Calculated properties

[rev-vdW-DF2] Ir(C2H4)2(acac) adsorbed on Ir(211) precovered with 6.6 CH3 per nm², 1.82 nm² cell, acac: acetylacetonate: longest Ir-C bond length within the adsorbate = 2.12 Å, longest C-C bond length within the adsorbate = 1.50 Å, longest Ir-O bond length within the adsorbate = 2.05 Å, C-O bond length within the adsorbate = 1.29 Å